First-principles data

rev-vdW-DF2 gives WBr5 adsorbed on W(110) (remark: some starts fell apart, so it may be short-lived) a minimum W-W bond length between adsorbate and surface of 2.58 Å, a nearest surface W distance from adsorbate Br of 2.60 Å and a length of the longest W-Br bond within the adsorbed species of 2.78 Å.